Computed values

## monoclinic Nb2VC2 (C2/m)
isotropic Eliashberg theory in r2SCAN results
superconducting temperature by isotropic Eliashberg theory: 0.3 K